Cu2MgGeTe4 [I-4] by HSE06 with spin-orbit coupling -> minimum direct gap minus fundamental gap from HSE06 with spin-orbit coupling 0.13 eV, spin–orbit lowering of the HSE06 gap E_g 0.22 eV
TaNiB2 [Cmcm] by DFT (r2SCAN) -> bulk elastic modulus 308 GPa
Sc2TeSe2 [R-3m] by HSE06+D3 -> cell volume per atom 25 Å3/atom
SrLa2Cu2O7 [I4mm] by DFT (r2SCAN) (remark: the crystal is unstable) -> decomposition energy per O2 released 1.66 eV per molecule
Zn3TeO4F4 [P2/m] by r²SCAN+rVV10 -> ΔH_f -2.0 eV atom⁻¹
(110) Fe4B surface [P-42_1c] by DFT (r2SCAN) -> surface energy σ 2.2 J/m2
Cs2CdZn5O7 [Pmn2_1] by hybrid DFT (HSE06) -> computed E_g (direct) 2.34 eV, computed E_g (with SOC) 2.33 eV
Ca2SnGeS4 [P3_1] by DFT (r2SCAN) -> ΔH_f -1.4 eV atom⁻¹
Ta7Al [Im-3m] by DFT (r2SCAN) -> ΔH_f -0.1 eV atom⁻¹
chalcopyrite BeSnAs2 by DFT (r2SCAN) -> crystallographic density D_x 5.18 g/cm3, E_coh 3.45 eV atom⁻¹
Sc2TiO5 [P2_1/m] by hybrid DFT (HSE06) -> computed bandgap 5.3 eV
Cu4Mg8Al3GeSe16 [Cm] by r²SCANh -> ΔH_f -1.1 eV atom⁻¹
Co3Si7 [Im-3m] by DFT (r2SCAN) -> bulk elastic modulus 186 GPa
Li2Zn5As4 [P-42m] by DFT (r2SCAN) -> modulus of rigidity (G) 39 GPa, Young's modulus of elasticity 96 GPa
Pb2Bi2O4Se [I4/mmm], orbitals: Bi O Pb Se by r²SCAN+rVV10 -> exfoliation energy 24.8 meV/Å^2, relative Bi-s weight at the valence band edge of the isolated layer 0.00 %, monolayer VBM Bi(p) fraction 0.00 %, relative O-s weight at the valence band edge of the isolated layer 0.00 %, monolayer VBM O(p) fraction 0.00 %, relative Pb-s weight at the valence band edge of the isolated layer 0.00 %
(11-1) NaGdAg3Ir3(SO4)8 surface [C2] by DFT (r2SCAN) (remark: may be polar) -> surface energy σ 0.5 J/m2
LuBi2InS6 [Pmn2_1] by r²SCAN+rVV10 -> modulus of rigidity (G) 20 GPa, Young's modulus of elasticity 52 GPa
PtTi9O20 [I-4] by hybrid DFT (HSE06) -> computed bandgap 3.2 eV
KAcS2 [R-3m] by DFT (r2SCAN) -> cell volume per atom 31 Å3/atom
LaInTiO5 [Pnma] by DFT (r2SCAN) -> modulus of rigidity (G) 50 GPa, Young's modulus of elasticity 133 GPa
Al2SbAs [I-42d] by hybrid DFT (HSE06) -> computed E_g (direct) 1.83 eV
Zr2Ge3 [Pmmn] by DFT (r2SCAN) -> cell volume per atom 19 Å3/atom
Y16Zr21N40 [R-3m] by DFT-PBEsol (remark: with most of the surface rearranged) -> weighted surface energy of the Wulff shape 1.16 J/m2, Wulff area ratio A_{hkl}/A_total for the dominant form 70 %, equilibrium crystal shape (ECS) flatness 1.77, elongation of the equilibrium crystal habit 1, sphericity of the Wulff shape 0.80, E_form (5 nm NP) -1.693 eV atom⁻¹
TcSn15Ge8Si7Te [P1] by DFT (r2SCAN) -> bulk elastic modulus 57 GPa